First-principles data

| formula | case | functional | remark | segregation energy from a substitutional site in bulk Mo (negative if bound) [eV] |
|---|---|---|---|---|
| Cr-doped Σ11 (113)[1$\bar{1}$0] symmetric tilt grain boundary in bcc Mo | solute on the Mo site 2.0 Å away from the interface plane, boundary area of 0.99 nm² per solute atom | r²SCAN | this method missed its lab check | -0.20 |